Simulation summary

With r²SCAN+SOC, we obtain for PdTe5 (#10) a density of states within about 0.2 eV of the Fermi level of 0.381 states/eV per atom.
Calculations on Ta2Nb2CN (#156) ((11-20) in-plane biaxial strain of +2%, no out-of-plane cell relaxation) with HSE12s+SOC yield a density of states within about 0.2 eV of the Fermi level of 0.338 states/eV per atom, an energy relative to the unstrained cell of 21.46 meV/atom and a mean in-plane stress, positive in tension of 12.07 GPa.
With rev-vdW-DF2, we obtain for InNiSb (#216) a density of states within about 0.2 eV of the Fermi level of 0.390 states/eV per atom, a mean Fermi velocity of 7.405 10⁵ m/s, a Drude plasma energy (mean over directions) of 5.286 eV and a resistivity times mean free path, ρλ (mean over directions) of 13.50 10⁻¹⁶ Ω m².
With HSE06 hybrid DFT, we obtain for Zn4N2BrI (R-3m) a density of states within about 0.2 eV of the Fermi level of 0.055 states/eV per atom.
Calculations on MgZrAg (#129) with r²SCAN-L yield a density of states within about 0.2 eV of the Fermi level of 0.377 states/eV per atom.
With WC, we obtain for Y2SbTe (#123) (using the In2SbTe cell parameters) a density of states within about 0.2 eV of the Fermi level of 0.386 states/eV per atom and a mean Fermi velocity of 7.057 10⁵ m/s.
With r2SCAN meta-GGA, we obtain for Zr7Mo (#123) (using the Ta7Mo cell parameters) a density of states within about 0.2 eV of the Fermi level of 1.202 states/eV per atom.
With DFT (PBEsol), we obtain for ZrSi (Fm-3m) a density of states within about 0.2 eV of the Fermi level of 0.248 states/eV per atom, a mean Fermi velocity of 4.484 10⁵ m/s, a shear modulus (Hill average) of 48.07 GPa, a Young's modulus (Hill average) of 127.4 GPa, an elastic constant C11 of 291.3 GPa and an elastic constant C12 of 36.27 GPa.
Calculations on AuAl6Si2 (#189) with DFT (PBEsol) (remark: doubtful) yield a density of states within about 0.2 eV of the Fermi level of 0.344 states/eV per atom.
Calculations on Z-phase TaCrN (under biaxial strain of +0.5% in the (100) plane) with r2SCAN meta-GGA yield a density of states within about 0.2 eV of the Fermi level of 0.339 states/eV per atom, an energy relative to the unstrained cell of 0.994 meV/atom and a mean in-plane stress, positive in tension of 2.856 GPa.
With r2SCAN meta-GGA, we obtain for ScNbV2P2 (#107) a density of states within about 0.2 eV of the Fermi level of 0.557 states/eV per atom.
Calculations on MgPd5 (#65) (at p = 1.5 GPa) with HSE06 hybrid DFT yield a density of states within about 0.2 eV of the Fermi level of 0.588 states/eV per atom.
With r²SCAN+rVV10, we obtain for Ge3S4Te2 (P3m1) a density of states within about 0.2 eV of the Fermi level of 0.450 states/eV per atom.
Calculations on LaAuZn3 (#107) with DFT (PBEsol) yield a density of states within about 0.2 eV of the Fermi level of 0.686 states/eV per atom, a Drude plasma energy (mean over directions) of 5.415 eV, a Drude plasma energy (in the basal plane) of 5.746 eV, a Drude plasma energy (along c) of 4.682 eV, a resistivity times mean free path, ρλ (mean over directions) of 10.04 10⁻¹⁶ Ω m² and a resistivity times mean free path, ρλ (in the basal plane) of 8.671 10⁻¹⁶ Ω m².
With HSE06 hybrid DFT, we obtain for LuWO4 (#65) (remark: doubtful: a missing or small moment may come from starting with too little spin, or none) a density of states within about 0.2 eV of the Fermi level of 0.356 states/eV per atom.
Calculations on NbRu5 (#189) with rev-vdW-DF2 yield a density of states within about 0.2 eV of the Fermi level of 1.001 states/eV per atom.